First-principles data

RbCaF$_{3}$ (100) [Pm-3m] grown on MnO$_{2}$ (100) [P4$_{2}$/mnm] was studied in r2SCAN+rVV10, where its work of separation per unit area equals 0.795 J/m^2, its minimum atom–atom distance between film and substrate equals 1.92 Å and its interface dipole equals -1.68 eV.
Sr$_{3}$Ti$_{2}$O$_{7}$ (001) [I4/mmm] grown on Si (100) [Fd-3m], fit 2 was studied in r2SCAN+rVV10, where its minimum atom–atom distance between film and substrate equals 1.68 Å and its interface dipole equals -3.61 eV.